Calculated properties

Task: estimate the r2SCAN result for Am2Zr2O7 (space group Fd-3m).
Answer: effective valence band density of states (300 K) 5.3e+20 per cm³, VB1–VB2 splitting in the spin channel of the VBM 0.00 eV and depth of the opposite-spin valence-band top below the VBM 2.30 eV

Task: estimate the r2SCAN result for Pu2Ba3LiO9 (space group Cm).
Answer: effective valence band density of states (300 K) 5.3e+20 per cm³, VB1–VB2 splitting in the spin channel of the VBM 0.00 eV and depth of the opposite-spin valence-band top below the VBM 0.11 eV

Q: What does r2SCAN+U give for VInF6 (space group P-31c)?
A: The effective valence band density of states (300 K) is 2.9e+21 per cm³ and the VB1–VB2 splitting in the spin channel of the VBM is 0.00 eV.

Q: What does r2SCAN+U give for GaFe8Zn3O16 (space group Pm)?
A: The effective valence band density of states (300 K) is 1.4e+20 per cm³, the VB1–VB2 splitting in the spin channel of the VBM is 1.74 eV and the depth of the opposite-spin valence-band top below the VBM is 0.97 eV.

Q: What does r2SCAN+U+rVV10 give for KAg2CrCl6 (space group R3)?
A: The effective valence band density of states (300 K) is 4.6e+20 per cm³, the VB1–VB2 splitting in the spin channel of the VBM is 0.00 eV and the depth of the opposite-spin valence-band top below the VBM is 0.03 eV.

Q: What does r2SCAN+U+rVV10 give for arupite (Ni3(PO4)2·8H2O)?
A: The effective valence band density of states (300 K) is 8.6e+20 per cm³ and the VB1–VB2 splitting in the spin channel of the VBM is 0.02 eV.

Task: estimate the r2SCAN+rVV10 result for C11H10Cl2N2NiO (space group P-1).
Answer: effective valence band density of states (300 K) 9.3e+19 per cm³, VB1–VB2 splitting in the spin channel of the VBM 0.16 eV and depth of the opposite-spin valence-band top below the VBM 0.10 eV

Task: estimate the r2SCAN result for RbK2Gd(PO4)2 (space group P-3m1).
Answer: effective valence band density of states (300 K) 2.8e+20 per cm³, VB1–VB2 splitting in the spin channel of the VBM 0.00 eV and depth of the opposite-spin valence-band top below the VBM 0.06 eV

Task: estimate the r2SCAN+rVV10 result for CrTeI (space group P3m1).
Answer: effective valence band density of states (300 K) 4.5e+19 per cm³, VB1–VB2 splitting in the spin channel of the VBM 0.35 eV and depth of the opposite-spin valence-band top below the VBM 0.16 eV

Q: What does r2SCAN+U give for K2Ni(SO4)2·6H2O (space group P21/c)?
A: The effective valence band density of states (300 K) is 2.9e+20 per cm³, the VB1–VB2 splitting in the spin channel of the VBM is 0.00 eV and the depth of the opposite-spin valence-band top below the VBM is 0.28 eV.

Task: estimate the r2SCAN+rVV10 result for Ba2ThPuS6 (space group P21/c).
Answer: effective valence band density of states (300 K) 5.6e+19 per cm³, VB1–VB2 splitting in the spin channel of the VBM 0.00 eV and depth of the opposite-spin valence-band top below the VBM 0.38 eV

Task: estimate the r2SCAN+rVV10 result for PuSrCl4 (space group C2/c).
Answer: effective valence band density of states (300 K) 2.4e+21 per cm³ and VB1–VB2 splitting in the spin channel of the VBM 0.00 eV

Task: estimate the r2SCAN+U result for CrIn3F6 (space group R-3).
Answer: effective valence band density of states (300 K) 8.6e+19 per cm³, VB1–VB2 splitting in the spin channel of the VBM 0.00 eV and depth of the opposite-spin valence-band top below the VBM 0.01 eV

Task: estimate the r2SCAN+U result for MnTi3Sn2P6O24 (space group R3).
Answer: effective valence band density of states (300 K) 1.7e+21 per cm³, VB1–VB2 splitting in the spin channel of the VBM 0.00 eV and depth of the opposite-spin valence-band top below the VBM 1.13 eV

Task: estimate the r2SCAN+rVV10 result for CuRa2Cl6 (space group P21/c).
Answer: effective valence band density of states (300 K) 3.7e+20 per cm³, VB1–VB2 splitting in the spin channel of the VBM 0.00 eV and depth of the opposite-spin valence-band top below the VBM 0.08 eV

Task: estimate the r2SCAN result for RuCu3Tl2F12 (space group C2/m).
Answer: effective valence band density of states (300 K) 1.2e+21 per cm³, VB1–VB2 splitting in the spin channel of the VBM 0.70 eV and depth of the opposite-spin valence-band top below the VBM 0.49 eV